Calculated properties

Compound, Space group, Method, Remark, Result
HfTiMoCu, #216, PET-OMat-S (machine-learned potential), -, G_VRH 56.46 GPa; VRH Young's modulus 149.7 GPa; elastic constant C11 205.3 GPa; elastic constant C12 112.2 GPa; elastic constant C44 64.23 GPa; Poisson's ratio νH in the Hill approximation 0.326
CdIn₂GeSb₃As, #8, PET-OMat-S+D3(BJ) (machine-learned potential), -, G_VRH 19.78 GPa; VRH Young's modulus 51.82 GPa; highest zone-center phonon frequency of the computed cell 235.2 1/cm; energy relative to the composition-weighted average of CdIn₂GeAs₄ and CdIn₂GeSb₄ in their I-42m forms 5.866 meV atom⁻¹; Poisson's ratio νH in the Hill approximation 0.310; vL (polycrystal) 3.575 km s⁻¹
Hf₂V₃Mn, #166, PET-OMat-S (machine-learned potential), -, G_VRH 45.02 GPa; VRH Young's modulus 123.1 GPa; elastic constant C11 211.1 GPa; elastic constant C12 117.4 GPa; elastic constant C13 122.2 GPa; elastic constant C33 247.4 GPa
Al₂S₂Se, #109, PET-OMat-S (machine-learned potential), -, G_VRH 19.75 GPa; VRH Young's modulus 48.00 GPa; elastic constant C11 65.00 GPa; elastic constant C12 12.94 GPa; elastic constant C13 13.14 GPa; elastic constant C33 47.10 GPa
ZrPd5, Cmmm, EAM (force field), -, G_VRH 30.32 GPa; VRH Young's modulus 85.14 GPa; Poisson's ratio νH in the Hill approximation 0.404; vL (polycrystal) 4.217 km s⁻¹; polycrystalline shear wave velocity 1.691 km s⁻¹; ΘD (elastic) 225.0 K
CsNaSe, #187, PET-OMAD-S (machine-learned potential), -, G_VRH 10.32 GPa; VRH Young's modulus 25.98 GPa; elastic constant C11 43.30 GPa; elastic constant C12 25.29 GPa; elastic constant C13 -2.32 GPa; elastic constant C33 39.79 GPa
CaAs₂, #11, SevenNet-0 (machine-learned potential), doubtful: it relaxed to a cell whose proportions differ from the given one's by over 8%, G_VRH 19.02 GPa; VRH Young's modulus 49.52 GPa; Poisson's ratio νH in the Hill approximation 0.302; vL (polycrystal) 3.880 km s⁻¹; polycrystalline shear wave velocity 2.067 km s⁻¹; ΘD (elastic) 239.7 K
PdP₂, #15, DFT-r2SCAN, -, G_VRH 66.47 GPa; VRH Young's modulus 168.8 GPa; Poisson's ratio νH in the Hill approximation 0.270; vL (polycrystal) 6.173 km s⁻¹; polycrystalline shear wave velocity 3.464 km s⁻¹
BaLa2ZnSe5, I4/mcm, PET-MAD-S 1.6 (machine-learned potential), -, G_VRH 25.21 GPa; VRH Young's modulus 64.87 GPa; elastic constant C11 78.98 GPa; elastic constant C12 37.17 GPa; elastic constant C13 33.69 GPa; elastic constant C33 89.01 GPa
PdS, #131, DFT-r2SCAN, -, G_VRH 21.57 GPa; VRH Young's modulus 60.78 GPa; elastic constant C11 159.3 GPa; elastic constant C12 47.73 GPa; elastic constant C13 102.3 GPa; elastic constant C33 246.4 GPa
ordered GaP₀.₅As₀.₂₅Sb₀.₂₅, #111, PET-OMAD-S (machine-learned potential), -, G_VRH 38.68 GPa; VRH Young's modulus 97.08 GPa; elastic constant C11 101.2 GPa; elastic constant C12 48.65 GPa; elastic constant C13 48.19 GPa; elastic constant C33 101.7 GPa
K2TeI6, Fm-3m, PET-MAD-S 1.6 (machine-learned potential), -, G_VRH 4.09 GPa; VRH Young's modulus 10.91 GPa; elastic constant C11 14.65 GPa; elastic constant C12 9.05 GPa; elastic constant C44 5.27 GPa; Poisson's ratio νH in the Hill approximation 0.334
AgAuBi₂O₄, #12, SevenNet-0 (machine-learned potential), -, G_VRH 11.08 GPa; VRH Young's modulus 30.90 GPa; highest zone-center phonon frequency of the computed cell 555.1 1/cm; energy relative to the composition-weighted average of AuBiO₂ and AgBiO₂ in their C2/m forms -3.066 meV atom⁻¹; Poisson's ratio νH in the Hill approximation 0.394; vL (polycrystal) 2.692 km s⁻¹
TiSi₂C₃, #156, DFT-r2SCAN, -, G_VRH 95.09 GPa; VRH Young's modulus 246.6 GPa; elastic constant C11 407.7 GPa; elastic constant C12 105.8 GPa; elastic constant C13 86.84 GPa
LuScSi₂O₇, #5, MACE-MPA-0 (machine-learned potential), -, G_VRH 69.95 GPa; VRH Young's modulus 182.1 GPa; Poisson's ratio νH in the Hill approximation 0.301; vL (polycrystal) 7.176 km s⁻¹; polycrystalline shear wave velocity 3.826 km s⁻¹; ΘD (elastic) 551.9 K
Ca₄BiSeSI, #119, PET-OMAD-S (machine-learned potential), -, G_VRH 26.12 GPa; VRH Young's modulus 64.91 GPa; highest zone-center phonon frequency of the computed cell 219.0 1/cm; Poisson's ratio νH in the Hill approximation 0.243; vL (polycrystal) 4.168 km s⁻¹; polycrystalline shear wave velocity 2.430 km s⁻¹
SrRh3Ga2, P6/mmm, DFT-PBEsol, -, G_VRH 67.20 GPa; VRH Young's modulus 173.3 GPa; elastic constant C11 208.3 GPa; elastic constant C12 69.50 GPa; elastic constant C13 114.9 GPa; elastic constant C33 240.8 GPa
ordered InSe₀.₅S₀.₅, #160, PET-MAD-S 1.6+D3(BJ) (machine-learned potential), -, G_VRH 16.48 GPa; VRH Young's modulus 42.06 GPa; elastic constant C11 75.86 GPa; elastic constant C12 26.80 GPa; elastic constant C13 13.55 GPa; elastic constant C33 40.51 GPa
LuIn₃C₆N₁₂, #146, PET-MAD-S 1.6 (machine-learned potential), -, G_VRH 28.29 GPa; VRH Young's modulus 75.19 GPa; highest zone-center phonon frequency of the computed cell 2128 1/cm; energy relative to the composition-weighted average of Lu₂C₃N₆ and In₂C₃N₆ in their R-3c forms 3.108 meV atom⁻¹; Poisson's ratio νH in the Hill approximation 0.329; vL (polycrystal) 5.265 km s⁻¹
TlAsTe₂, #160, MACE-MPA-0 (machine-learned potential), -, G_VRH 12.90 GPa; VRH Young's modulus 33.52 GPa; elastic constant C11 46.16 GPa; elastic constant C12 19.31 GPa; elastic constant C13 20.55 GPa; elastic constant C33 38.42 GPa
In₄As₂NP, #8, PET-MAD-S 1.6 (machine-learned potential), -, G_VRH 30.51 GPa; VRH Young's modulus 79.83 GPa; highest zone-center phonon frequency of the computed cell 453.8 1/cm; energy relative to the composition-weighted average of In₄N₃P and In₄As₃P in their Cm forms 87.29 meV atom⁻¹; Poisson's ratio νH in the Hill approximation 0.308; HV (empirical estimate) 4.608 GPa
Y₂Ni₂Si, #71, PET-OMat-S (machine-learned potential), -, G_VRH 37.56 GPa; VRH Young's modulus 99.58 GPa; Poisson's ratio νH in the Hill approximation 0.326; vL (polycrystal) 4.933 km s⁻¹; polycrystalline shear wave velocity 2.507 km s⁻¹; ΘD (elastic) 319.4 K
Zn₃Hg₃Se₅Te, #156, PET-OMAD-S (machine-learned potential), -, G_VRH 18.24 GPa; VRH Young's modulus 48.96 GPa; elastic constant C11 74.78 GPa; elastic constant C12 36.33 GPa; elastic constant C13 37.26 GPa; elastic constant C33 98.02 GPa
CaAgRhH₆, #216, PET-OMAD-S (machine-learned potential), -, G_VRH 28.56 GPa; VRH Young's modulus 74.63 GPa; elastic constant C11 96.31 GPa; elastic constant C12 48.13 GPa; elastic constant C44 32.01 GPa; Poisson's ratio νH in the Hill approximation 0.306